Compound; Symmetry; Case; observed; Theory; Remark; Result
RaLa₂O₄; Pnma, No. 62; -; -; r2SCAN meta-GGA; -; "modulus of elasticity in shear 42 GPa; elastic modulus 110 GPa"
Ag2Hg4Ni3F30; P-1; -; -; r²SCAN+rVV10; -; calculated E_gap 1.62 eV
sodium bismuth disulfide (NaBiS₂); C2/m, No. 12; neutral missing Bi atom, μ_Bi at the Bi-rich limit; -; r²SCAN+rVV10; -; formation energy 3.35 eV
AcAl₂; P6/mmm, No. 191; -; -; DFT (PBEsol); -; volume 27.0 Å³/atom
Ca₅Si₃; P6₃/mcm, No. 193; -; -; r2SCAN meta-GGA; -; calculated E_gap 0.00 eV
Li₃YN₂; Ia3̄, No. 206; -; -; r2SCAN meta-GGA; -; volume 11.9 Å³/atom
MnTiO₄; P4/m, No. 83; -; -; r²SCAN+U, with faces that a learned potential relaxed and DFT didn't; -; energy of formation of a 5 nm nanocrystal based on surface slabs optimised with an ML potential instead of DFT -2.442 eV atom⁻¹
NiTiF₈; C2/c, No. 15; -; -; r²SCAN+rVV10; -; bulk elastic modulus 35 GPa
LiCu4Sn; F-43m; -; -; r2SCAN meta-GGA; -; net magnetization 0.00 μB/atom
In₂Mo₅O₁₀; P1̄, No. 2; -; -; r2SCAN meta-GGA; -; volume 12.1 Å³/atom
HgBe₇Te₈; Cm, No. 8; H at an interstitial site; -; the study of a defect (r²SCAN+rVV10, against HSE06's band edges); -; defect formation energy at mid-gap under the most favorable growth conditions 1.40 eV
Li₂Hf₆Os₅Cu₂Sb₆; C2, No. 5; -; -; HSE06 hybrid DFT; -; calculated E_gap 0.76 eV
NiRhAl₂(211) slab; Fm3̄m, No. 225; spin polarisation off; -; DFT (PBEsol); -; surface energy 2.08 J/m2
CsBa₃Mg₇Al₉N₁₆; P1, No. 1; -; -; HSE06 hybrid DFT; -; calculated Eg (direct) 3.72 eV
Os₄PbSb₁₂(301) slab; Im3̄, No. 204; -; -; r2SCAN meta-GGA; -; surface energy 0.87 J/m2
Rh₂Ti₂V₂N₃; P3̄m1, No. 164; -; -; r2SCAN meta-GGA; the magnetic order is undecided; "largest atomic magnetic moment 0.55 μB; magnetization 0.00 T; absolute spin polarisation at the Fermi level 0.00 %; energetic preference for ferromagnetism over the lowest-lying alternative ordering -4 meV per magnetic atom"
lead tungsten oxide (PbWO₄); P2₁/m, No. 11; -; PbWO4 (tetragonal, I41/a): formation enthalpy = -1121 kJ/mol; HSE06 hybrid DFT; -; ΔHf -1.86 eV atom⁻¹
marcasite-type RuAs2; Pnnm; -; -; r²SCAN, harmonic; -; "minimum optical phonon frequency at q = 0 (r2SCAN, imaginary given as negative) 134 1/cm; maximum Γ-point phonon frequency ω_max (r²SCAN, no non-analytic term correction) 302 1/cm; minimum r2SCAN phonon frequency at cell-doubling zone-boundary points (negative if imaginary) 83 1/cm; r2SCAN imaginary soft-mode frequency (most negative value, 0 if none) 0 1/cm; highest frequency in the r²SCAN phonon dispersion 311 1/cm; centre of gravity of the r²SCAN vibrational density of states 209 1/cm"
HfMnSi; P6̄2m, No. 189; -; -; r2SCAN meta-GGA; -; net magnetization 0.88 μB/atom
Mg₂Hf₄TiNbN₈; I4/mmm, No. 139; -; -; r2SCAN meta-GGA; -; "modulus of elasticity in shear 190 GPa; elastic modulus 459 GPa"
SrGaSbO; Pnma; -; -; r²SCAN+rVV10; -; volume 24.6 Å³/atom
Sm₂CdPdO₆; P2₁/c, No. 14; -; -; derived from HSE06, and from the study of doping limits (r²SCAN, against HSE06's band edges); -; separation of the n-type and p-type Fermi-level pinning energies 0.96 eV
silver copper selenide (AgCuSe); Cmcm, No. 63; (102) surface plane; -; the study of adsorption in HSE06+D4 (starting from r²SCAN's structures); -; "O adsorption energy (HSE06+D4) 2.56 eV; S adsorption energy (HSE06+D4) 0.39 eV; E_ads(O) − E_ads(S) (HSE06+D4) 2.17 eV"
BiTa₇V₇TcO₄₀; Cm, No. 8; -; -; r²SCANh; -; ΔHf -2.63 eV atom⁻¹